First-principles data

MoSeTe (P63mc), sheet, 1 layer; PBE+D3(BJ); average distance from each atom to its closest neighbor: 2.596 angstrom; thickness d from the bottommost to the topmost atom: 3.494 angstrom; lattice parameter a: 3.387 angstrom
In4S4TeSe (P1, triclinic); SCAN; V/N: 24.4 Å^3/atom
BaFe2PAs (I4mm), (100) surface, 3.8 Å film; LDA; electronic density of states near the Fermi level (within about 0.2 eV): 0.949 states/eV per atom; spin polarization near the Fermi level: -62.88 %; highest spin magnetic moment among all atomic sites: 1.916 μB
YAlN2 (11-20) surface (R3m, rhombohedral), 6.8 Å thick; PBE; surface energy per unit area: 0.81 J m⁻²